Task: estimate the r²SCAN+rVV10//rev-vdW-DF2 result for chd adsorbed on Mo/Si-terminated tetragonal MoSi2(110) (chd: 1,3-cyclohexadiene) (remark: the same calculation in rev-vdW-DF2 missed its lab check).
Answer: adsorption energy E_ads (negative = bound) -2.09 eV and formation energy relative to CH4(g) and H2(g) 5.31 eV

Q: What does binary-encounter-Bethe (BEB) theory on Hartree-Fock orbitals with an ωB97M-V threshold give for gaseous SeO2Cl2 (name: dichlorodioxoselenium) (remark: not checked against measurements)?
A: The total electron impact ionisation cross-section at 15 eV is 0.389 Å² and the total electron impact ionisation cross-section at 20 eV is 2.46 Å².

Task: estimate the r²SCAN on HSE06 geometries result for Co_Zr in monoclinic ZrO2 in P2_1/c, no. 14 (charge -1, spin 2, about C1 symmetry, nucleus: O with 1 Co at 2.01 Å and 2 Zr at 2.03 to 2.04 Å, 2.01 Å from the atom with the most spin) (remark: in a test radical the isotropic part was over 25% off the all-electron value).
Answer: isotropic ¹⁷O hyperfine constant A_iso -16.0 MHz and ¹⁷O anisotropic HFCC A_aniso (A∥ = A_iso + 2A_aniso) -5.80 MHz

Q: What does r²SCAN on PBEsol geometries give for nickel atoms randomly occupying cobalt lattice sites in CoSi2 in Fm-3m, no. 225 (concentration 17% on the cobalt sublattice, 5.8 per 100 sites overall)?
A: The rough proportion of the projected density of states (PDOS) at the Fermi energy due to cobalt is 68 %, the rough proportion of the projected density of states (PDOS) at the Fermi energy due to silicon is 23 % and the rough proportion of the projected density of states (PDOS) at the Fermi energy due to nickel is 9 %.